r²SCAN run on an O vacancy near the interface of Al2O3 on In0.5Ga0.5As(110), 1.8 Å into the amorphous Al2O3 from interface 2, the lower (110) face of In0.5Ga0.5As against Al2O3, at a site bonded to 3 Al, Fermi level at the VBM of In0.5Ga0.5As, against O2 molecules (remark: one site in one model; not checked against measurements) finished: formation energy for a defect charge of 0 = 6.73 eV